* Han purple (BaCuSi$_2$O$_6$) (#139): r2SCAN meta-GGA pressure coefficient of the highest-frequency mode 4.9 cm-1/GPa, γ$_i$ of the highest-frequency mode 0.33, minimum mode Grüneisen parameter for frequencies at or above 50 cm-1 -0.9, bulk modulus 74 GPa
* ZrTi2O6 (P1): HSE06 hybrid DFT high-frequency dielectric constant ε$_∞$ 5.33, index of refraction 2.31, linear birefringence 0.164, normal-incidence reflectance below the band gap 0.156, electronic polarisability 13.8 Å³ per formula unit
* alpha-Zr$_2$N$_2$S, at a temperature of 300 K: r2SCAN meta-GGA lattice contribution to the thermal conductivity parallel to a 19 W/(m K), κ$_{lat}$ (b axis) 19 W/(m K), κ$_L$ along c 9.1 W/(m K)
* BaCr(AsO$_4$)$_2$ (#12): r2SCAN+U mean on-site interatomic force constant (IFC) for Ba 77 N/m, mean on-site interatomic force constant (IFC) for Cr 430 N/m, mean on-site interatomic force constant (IFC) for As 737 N/m, mean on-site interatomic force constant (IFC) for O 262 N/m
* ZnTiF6 (R-3), holes: r2SCAN + spin-orbit coupling Seebeck coefficient S at T = 900 K and doping concentration 1e+18 cm⁻³ 889 uV/K, Seebeck coefficient S at T = 900 K and doping concentration 1e+19 cm⁻³ 690 uV/K, Seebeck coefficient S at T = 900 K and doping concentration 1e+20 cm⁻³ 492 uV/K, Seebeck coefficient S at T = 900 K and doping concentration 1e+21 cm⁻³ 294 uV/K
* YAu$_2$ (#139): PBEsol + spin-orbit coupling ω$_p$ 4.7 eV, v$_F$,rms 0.69 ×10⁶ m/s, total density of states at E$_F$ (spin up + spin down) 0.36 per eV per atom, electron–phonon coupling constant λ 0.22, transport EPC parameter 0.23, median phonon energy weighted by α_tr²F(ω)/ω 8.7 meV
* reidite (ZrSiO$_4$) (#88): r2SCAN meta-GGA one-dimensional rms displacement of Zr atoms at 0 K 0.031 angstrom, one-dimensional rms displacement of Si atoms at 0 K 0.038 angstrom, one-dimensional rms displacement of O atoms at 0 K 0.050 angstrom
* BaY2Te4 (Pnma): r2SCAN+rVV10 (remark: without LO-TO splitting) top zone-centre optical mode 190 cm^-1
* TiV$_3$O$_8$ (#1), at a temperature of 600 K: r2SCAN+U lattice thermal conductivity along the a axis within a single 100 nm grain 4.0 W/(m K), lattice thermal conductivity κ$_L$ of an individual 100 nm crystallite along the b axis 3.1 W/(m K), phonon thermal conductivity in the c direction inside one 100 nm grain 3.2 W/(m K)
* Y$_2$Ti$_4$O$_{11}$ (#15), CB electrons: r2SCAN + spin-orbit coupling (remark: The electrons are so heavy that they may hop rather than move in bands, which the calculation assumes) Seebeck coefficient S at T = 600 K and doping concentration 1e+18 cm⁻³ -808 uV/K, Seebeck coefficient S at T = 600 K and doping concentration 1e+19 cm⁻³ -609 uV/K, Seebeck coefficient S at T = 600 K and doping concentration 1e+20 cm⁻³ -411 uV/K, Seebeck coefficient S at T = 600 K and doping concentration 1e+21 cm⁻³ -210 uV/K
* MgIn$_2$GeN$_4$ (#121): r2SCAN + spin-orbit coupling (remark: The undoped crystal's own electrons and holes change the coefficient by 10 μV/K or more up to 10¹⁸ per cm³ at 900 K, and the second set's often at heavier doping and lower temperature too. Those values hang on the gap, and on giving electrons and holes the same relaxation time. r2SCAN usually makes a gap too narrow. HSE06 gives these bands a gap of 1.94 eV) intrinsic carrier density at 900 K 2.6e+16 cm^-3
* BaCuAs (P63/mmc): HSE06 + spin-orbit coupling electrical conductivity per relaxation time σ/τ of the undoped material at room temperature 0.19 ×10¹⁸ per Ω m s, electrical conductivity per relaxation time σ/τ of the undoped material at 600 K 1.3 ×10¹⁸ per Ω m s, electrical conductivity per relaxation time σ/τ of the undoped material at 900 K 3.4 ×10¹⁸ per Ω m s